Computed values

With RPBE//rev-vdW-DF2, we obtain for Cp adsorbed on Al-terminated θ-CuAl2(001) (remark: the same calculation in rev-vdW-DF2 missed its lab check) a formation energy relative to CH₄(g) and H₂(g) of 6.26 eV.